DFT results

Calculations on the band of the Hf-O stretch of OH bonded to Hf (the higher in wavenumber of 2 such; one mode per cell) at the reacting site after the step O-HfCl2(OH)* + H2O → O-HfCl(OH)2* + HCl (earlier: HfCl4 binds at O-H and loses Cl as HCl, then H2O replaces the grafted group's Cl with OH, releasing HCl) on hydroxylated α-cristobalite SiO2(101) (single silanols, 4.9 OH/nm²) (computational cell 1.6 nm² in area) with DFT-PBEsol (remark: the product may have lower forms) yield a mean length of the stretching bonds of 1.896 Å.